compound	symmetry	theory	remark	result
beta-MoGe2	I4/mmm	r²SCAN	-	mean on site force constant (Mo) 224 N/m; mean on site force constant (Ge) 156 N/m
Ge2 La1 Ru2	No. 139	r²SCAN	-	rms displacement along one axis at 0 K (La) 0.037 Å; rms displacement along one axis at 0 K (Ru) 0.034 Å; rms displacement along one axis at 0 K (Ge) 0.037 Å
Mn2Fe(CN)6	P-31m	r²SCAN and HSE06	-	static permittivity 7
In1 La2 O6 Y1	No. 14	r²SCAN	without LO-TO splitting	top optical phonon 611 cm-1